Simulation summary

compound; space group; functional; result
RbTl(SH)2; I4/m, tetragonal; r2SCAN; "electrons per atom (filled shells, Rb 4p) 6.0; band centre from the valence band top (filled shells, Rb 4p) -10.30 eV; electrons per atom (filled shells, Tl 6s) 1.9; band centre from the valence band top (filled shells, Tl 6s) -4.13 eV; electrons per atom (filled shells, Tl 6p) 0.9; electrons per atom (filled shells, H 1s) 0.5"
MnSn4Te5; I4, tetragonal; r2SCAN+rVV10; elastic constant (C16) -18.5 GPa
YAuGa3; I-4m2; r2SCAN; "absorption of a small sphere in water (400 to 700 nm) 11 μm²/μm³; absorption of a small sphere in water (700 to 1350 nm) 4.1 μm²/μm³"
Y4Rh3; R-3m, rhombohedral; r2SCAN; "interband ε2 (0.5 eV) 38; interband ε2 (0.75 eV) 43; interband ε2 (1 eV) 39; interband ε2 (1.25 eV) 30; interband ε2 (1.5 eV) 22; interband ε2 (2 eV) 14"
YbPdIn4; Cmcm, orthorhombic; r2SCAN; volume 23.2 Å³ per atom
Pu3BrCl7; P3m1, trigonal; r2SCAN+rVV10; "mean Bader basin volume (Pu) 21.8 Å³; mean Bader basin volume (Br) 37.0 Å³; mean Bader basin volume (Cl) 34.9 Å³"
SrLaCu2Sb2; P-3m1, trigonal; r2SCAN+rVV10; mean interband ε2 from 800 to 2500 nm 5.5
C17H10AgF5N4O2; P-1; r2SCAN+rVV10; "mean Bader basin volume (Ag) 20.9 Å³; mean Bader basin volume (C) 9.0 Å³; mean Bader basin volume (O) 16.8 Å³; mean Bader basin volume (N) 12.7 Å³; mean Bader basin volume (H) 5.7 Å³; mean Bader basin volume (F) 15.2 Å³"
Sr2Ca4Bi3F2; I4/mmm, tetragonal; r2SCAN+rVV10; "elastic constant (C11) 68.6 GPa; elastic constant (C12) 30.2 GPa; elastic constant (C13) 24.5 GPa; elastic constant (C33) 84.3 GPa; elastic constant (C44) 24.2 GPa; elastic constant (C66) 35.1 GPa"
Tl3Pu2HfSe6; C2/m; r2SCAN+rVV10; "states at the Fermi level per eV per atom of its element (Tl 6s) 0.002; states at the Fermi level per eV per atom of its element (Tl 6p) 0.056; states at the Fermi level per eV per atom of its element (Pu 6d) 0.20; states at the Fermi level per eV per atom of its element (Pu 5f) 2.77; states at the Fermi level per eV per atom of its element (Hf 5d) 0.58; states at the Fermi level per eV per atom of its element (Se 4p) 0.035"
La4SnPSe2; P2/m, monoclinic; r2SCAN+rVV10; "colour CIELAB (L*) 61; colour CIELAB (a*) 0.00; colour CIELAB (b*) -4; colour CIELAB (C*) 4"
EuAg2Si2; I4/mmm, tetragonal; r2SCAN; "reflectance (450 nm) 40 %; reflectance (550 nm) 44 %; reflectance (633 nm) 44 %; reflectance (650 nm) 44 %"
Ca3Ga2Bi4; C2/c, monoclinic; r2SCAN+rVV10; "electrons per atom (filled shells, Ga 4s) 1.2; band centre from the Fermi level (filled shells, Ga 4s) -7.05 eV; electrons per atom (filled shells, Ga 4p) 2.0; electrons per atom (filled shells, Bi 6s) 1.7; band centre from the Fermi level (filled shells, Bi 6s) -11.23 eV; electrons per atom (filled shells, Bi 6p) 4.1"
cubic K3Bi; Fm-3m; r2SCAN+rVV10; "electrons per atom (filled shells, K 3p) 6.0; band centre from the valence band top (filled shells, K 3p) -14.91 eV; electrons per atom (filled shells, Bi 6s) 1.8; band centre from the valence band top (filled shells, Bi 6s) -8.95 eV; electrons per atom (filled shells, Bi 6p) 4.7; band centre from the valence band top (filled shells, Bi 6p) -0.36 eV"
C10H10AuClN2S2; C2/c, monoclinic; HSE06; "calculated least direct gap 3.21 eV; calculated band gap with spin-orbit coupling 3.06 eV; calculated least direct gap with spin-orbit coupling 3.18 eV"
GaNbO4; I-4; r2SCAN+rVV10; "nearest neighbours (Ga–O) 1.82 Å; nearest neighbours (Nb–O) 1.84 Å"